Compound, Symmetry, expt., Method, Remark, E_form [eV per atom]
Ge1 Pb6 Se8 Sn1, Cm, -, r2SCAN+rVV10, -, -0.4
LuWN3, C2/c, -, optPBE-vdW, doubtful: it includes the strain energy of another functional's geometry, -1.1
Sc4Pt2CuZn, R-3m, -, PBEsol, -, -0.8
As4 Ga2 Mg1 Sn1, I-42m, -, HSE06, -, -0.4
Pt1 Ru1, P4/nmm, -, HSE06, doubtful: it includes the strain energy of another functional's geometry, 0.0
Ni5 Si1, Pmmn, -, MACE-MPA-0 (machine-learned potential), -, -0.3
Ba10As3P3, Amm2, -, r2SCAN, -, -1.2
Br6 Rb2 W1, Fm-3m, "formation enthalpy = -1106 kJ/mol (single crystal, 298 K)", PBEsol, -, -1.2
Ag1 Pd4, R-3m, -, HSE06, doubtful: it includes the strain energy of another functional's geometry, 0.0
Hg4 Mg1 S1 Se2 Te2, Pm, -, PET-MAD-S 1.6 (machine-learned potential), -, -0.4
Cr1 Ir6 Mn1, P-6m2, -, LDA, doubtful: it includes the strain energy of another functional's geometry, -0.1
Cr2SnSi3, C2, -, PET-OMat-S (machine-learned potential), -, 0.1
Sr2FeNbO6, P21/c, -, GAM, not the ground state; doubtful: it includes the strain energy of another functional's geometry, -2.2
Pt8 Se7 Te1, R3m, -, SG4, doubtful: it includes the strain energy of another functional's geometry, -0.3
Co5 Fe2 Ni3, P3m1, -, rMS-RPBEl, doubtful: it includes the strain energy of another functional's geometry, 0.0
MgGePAs, I212121, -, LDA, doubtful: it includes the strain energy of another functional's geometry, -0.3